First-principles data

crystal & system & theory & ¹⁷O A-tensor eigenvalue of smallest magnitude [MHz] & ¹⁷O A-tensor eigenvalue of intermediate magnitude [MHz] & oxygen-17 hyperfine interaction tensor eigenvalue farthest from zero [MHz] & core-polarization contribution to the ¹⁷O isotropic hyperfine coupling constant [MHz] \\
\hline
monoclinic HfO$_2$ & lutetium substituting for hafnium paired with tantalum substituting for hafnium (Lu$_{\mathrm{Hf}}$–Ta$_{\mathrm{Hf}}$), charge +1, spin 1/2, about C1 symmetry, nucleus: O with 3 Hf at 2.06 to 2.16 Å, 2.65 Å from the atom with the most spin & DFT-HSE06 & 0.17 & 0.31 & -35.9 & 10.1 \\
monoclinic ZrO$_2$ & iridium substituting for zirconium (Ir$_{\mathrm{Zr}}$), charge +2, spin 3/2, about C1 symmetry, nucleus: O with 1 Ir at 1.98 Å and 3 Zr at 2.23 to 2.42 Å, 1.98 Å from the atom with the most spin & DFT-HSE06 & 4.40 & -4.66 & -13.1 & 5.77 \\